First-principles data

compound; symmetry; system; functional; result
Cd₃Ga₂Ge₃O₁₂ garnet(110) surface; -; -; r²SCAN; γ_surf 1.33 J/m²
NaBeAs; P63/mmc; -; AMSET without the carriers' screening of phonons (r²SCAN's bands fitted to HSE06's, with spin-orbit coupling); "relative contribution of polar optical phonons to hole scattering in the pure crystal at 900 K 94 %; AMSET p-type PF_best/PF_worst at 900 K and the optimal doping for the best axis 5.4; (S²σ)_max for hole doping along the highest-PF axis (AMSET, T = 900 K) 35.5 μW/(cm K²); AMSET electrical conductivity at 900 K for a hole concentration of 10¹⁹ cm⁻³ 19 S/cm; hole drift mobility μ computed using AMSET at a carrier density of 10¹⁹ cm⁻³ and 900 K 12 cm²/Vs"
Ti₃NbC₄; Pm-3m; -; r²SCAN; net magnetic moment μ 0.00 μ_B/atom
Mg₄Te₃Se; Pmn2₁; gap: G0W0, wavelength: 589, thickness: 30; r²SCAN; theoretical Kane energy EP of the lowest direct interband transition 7.51 eV